Task: estimate the PBEsol on r²SCAN+rVV10 geometries result for a free-standing (-201) film of 6 cation layers cut from β (C2/m) Ga2O3 (indexed on a 12.2 × 3.0 × 5.8 Å cell, 2×1 cell, with 6 H2O taken up on each face per 45 Å² cell) (remark: not checked against measurements).
Answer: energy relative to the bulk β (C2/m) phase and free H2O at 0 K -295.6 meV per cation